Task: estimate the r2SCAN+rVV10 result for bare m-ZrO2(001) + 2.8 HF(ads)/nm² in a rearranged geometry (A = 1.07 nm² per surface cell) (remark: a rebuilt layer, which a real surface needn't reach; from a provisional projection).
Answer: bond-averaged F-Zr ICOHP for added F atoms with Zr coordination number 2 -3.41 eV and average F–Zr ICOBI of added F atoms coordinated to 2 Zr 0.37

Task: estimate the DD-RSH-CAM result for strontium on the aluminum site in zinc blende aluminum monophosphide (remark: this method missed its lab check).
Answer: E(1-/0) - E_VBM 1.12 eV and E_CBM - E(1-/0) 1.37 eV

Task: estimate the ωB97X-D3(BJ) result for the transition state for the gas-phase ligand-exchange reaction HfF4 + SiH(CH3)3 → HfHF3 + SiF(CH3)3 (singlet reaction channel).
Answer: r_Si–F (forming bond) 1.88 angstrom and Mayer bond index for the forming Si-F bond 0.54

Q: What does rev-vdW-DF2 give for an ordered monolayer of the phosphonic acid C8H19O3P (R-PO(OH)2 → RPO3H* + ½ H2, R = octyl) on bare WC(0001), ending in W (1-molecule cell, 4.55 molecules/nm²) (remark: this kind of calculation missed its lab check; such changes were mostly too negative)?
A: The change in work function after coating (Δφ) is -2.90 eV.

Task: estimate the G0W0 from r2SCAN + r2SCAN relaxation energies result for tungsten on the hafnium site in baddeleyite-type hafnium(IV) oxide (remark: spin-orbit coupling matters here, and is left out; less sure for a partly filled d or f shell; a charge may not be stable; the host's gap may be too narrow; not converged with the cell's size; not checked against measurements).
Answer: E(4-/3-) - E_VBM 5.69 eV

Q: What does r2SCAN give for an O atom (bonded to 2 Ga and 2 Zn; 3.57 Å from the defect) at an O vacancy (charge +2; the missing O was bonded to 2 Ga and 1 Zn; nearest metals Ga at 1.8 Å, Zn at 1.9 Å, Ga at 2.7 Å, Ga at 2.7 Å and Ga at 3.4 Å) in amorphous phase of In-Ga-Zn-O with 2:1:1 cation stoichiometry (remark: not checked against measurements; a learned potential made the glass; without the cell's charged background, about 0.2 eV higher per unit of positive charge; with the core hole its sign may differ)?
A: The O 1s binding energy shift in the initial-state approximation, relative to the O mean in the pristine film is 0.17 eV and the initial-state ΔBE(O 1s) vs. the same atom without the defect is -0.32 eV.

Q: What does r2SCAN ΔSCF on r2SCAN+rVV10 geometries give for a surface N atom (bonded to 2 H and Si, and to C of the adsorbate; donating 2 H bonds to N; 0.6 Å below the adsorbate-free surface's top heavy atom) beside intact adsorbed MeCHO on amorphous Si2N2O (NH2: 1.7 nm⁻², OH: 3.4 nm⁻², NH: 3.4 nm⁻²) (surface concentration Γ = 0.85 nm⁻²) (remark: its lab check passed, but had no case like this; one small patch, and a learned potential made the glass; the surface is metastable, as it has a lower form; at best metastable, as a reacted form is lower)?
A: The binding energy E_b of the nitrogen 1s level with respect to the vacuum level of the surface without adsorbates (calibrated to one measured line) is 404.82 eV, the N 1s core-level shift with respect to the substrate line is 2.62 eV, the initial-state term of ΔE_B(N 1s) relative to the substrate line is 1.92 eV and the N 1s final-state shift vs. the substrate line is 0.70 eV.

Task: estimate the PBEsol ΔSCF on HSE06 geometries result for an O atom (bonded to 3 Al at 1.82 to 2.13 Å and 1 In at 2.13 Å; bonded to the added In; 4.0 Å into the amorphous Al2O3 from the interface) at In on Al's site (charge 0; 5.1 Å into the amorphous Al2O3 from the interface) in a stack of all-amorphous Al2O3-on-InGaZnO4 stack (remark: atoms' shifts narrowly missed their lab check; one small model of the interface).
Answer: O 1s binding energy shift relative to the average inside the defect-free amorphous Al2O3 0.55 eV, O 1s core-level shift in the initial-state approximation, relative to the average for atoms inside the amorphous Al2O3 in the absence of the defect 1.05 eV and screening contribution to the O 1s binding-energy shift with respect to the average inside the a-Al2O3 without the defect -0.50 eV

Q: What does HSE06 give for Si on Hf's site next to a vacancy of Hf in HfSiO4 [I41/amd] (charge 0, spin 1, about C1 symmetry, nucleus: Si with 4 O at 1.61 to 1.70 Å, 1.7 Å from the atom with the most spin) (remark: the isotropic part lacks core polarization)?
A: The isotropic ²⁹Si hyperfine parameter A_iso is 16.3 MHz and the ²⁹Si anisotropic hyperfine parameter b (with A∥ = a + 2b) is -0.55 MHz.

Q: What does r2SCAN+rVV10 give for the band of the twist of CH2 bonded to C and three Mo (mixed with the twist of CH2 bonded to C and two Mo; one mode per cell) at the reacting site after the step Et* → CH2=CH2* + H* (earlier: Et is adsorbed alone) on bare (110)-oriented Mo (A_cell = 1.1 nm²) (remark: not checked against measurements; the product may have lower forms)?
A: The I_IR per cell (E ⊥ surface) is 0.9 km/mol.

Task: estimate the r2SCAN+rVV10//rev-vdW-DF2 result for atomic H adsorbed on Al-terminated RuAl(100) precovered with 2.5 acac per nm² (1.61 nm² cell, acac: acetylacetonate) (remark: the same calculation in rev-vdW-DF2 missed its lab check on clean surfaces; the clean surface's cell may differ in width).
Answer: change in E_ads with respect to the pristine surface (positive = less strongly bound) -0.12 eV

Q: What does HSE06 give for a gallium–vacancy defect pair (Ga(Si)–V(Ge)) in zinc blende Si0.5Ge0.5 [F-43m] (ordered compound, not a random alloy, M_tot(q = +1) = 0 μB, M_tot(q = 0) = 1 μB) (remark: the same atoms are lower as another defect)?
A: The E(0/1+) - E_VBM is 0.07 eV and the E_CBM - E(0/1+) is 1.03 eV.

Task: estimate the G0W0 from r2SCAN + r2SCAN relaxation energies result for platinum at an interstitial site in zinc blende boron monophosphide (remark: a lower state may be missing; spin-orbit coupling matters here, and is left out; less sure for a partly filled d or f shell; a charge may not be stable; an unsure finite-size correction; not converged with the cell's size; not checked against measurements).
Answer: E(1+/2+) - E_VBM 0.13 eV

Task: estimate the PBEsol on HSE06 geometries result for sodium on the gallium site in ZB gallium monoarsenide (charge -1, spin 1/2, about C3v symmetry, nucleus: As with 3 Ga at 2.40 to 2.41 Å and 1 Na at 2.65 Å, 4.55 Å from the atom with the most spin, mean of 3 alike) (remark: the isotropic part lacks core polarization; in a test radical the isotropic part was over 25% off the all-electron value).
Answer: ⁷⁵As isotropic hfcc 5.32 MHz and ⁷⁵As anisotropic HFCC (A∥ − A_iso)/2 7.42 MHz

Q: What does r2SCAN+rVV10 give for a cluster of 3 Bi atoms on a 4H-SiC(0001) surface whose top-layer Si atoms are each terminated by a single H (most favorable adsorption geometry found, cluster unreacted with the surface) (remark: this method missed its lab check)?
A: The binding energy per atom relative to free atoms (positive = bound) is 1.60 eV.

Q: What does HISS give for a silicon–hydrogen defect pair (Si(C)–H(i)) in diamond (carbon) (N↑ − N↓ equivalent to 0 μB at q = +1 and 1 μB at q = 0, higher-lying local minimum at q = +1) (remark: the pair isn't bound at some charges; this method missed its lab check)?
A: The E(0/1+) - E_VBM is 2.21 eV and the E_CBM - E(0/1+) is 3.81 eV.